Crystal & Space group & System & Method & Nuclear quadrupole coupling constant (NQCC) of gallium-69 [MHz] & Atomic spin population (Voronoi partitioning) [electrons] \\
\hline
wurtzite GaN & P63mc & Cd on Ga's site next to interstitial Li, charge +1, spin 1/2, about Cs symmetry, nucleus: Ga with 4 N at 1.94 Å, 1.94 Å from the atom with the most spin, mean of 2 alike & DD-PBE0 on HSE06 geometries & 9.81 & -0.005 \\